First-principles data

TaVCo2Ni2Si6 (Pm) (1 + 1 superlattice) was studied in r²SCAN, where its mean interatomic distance between tantalum and its 10 nearest neighbouring atoms equals 2.605 Å and its mean interatomic distance between vanadium and its 10 nearest neighbouring atoms equals 2.567 Å.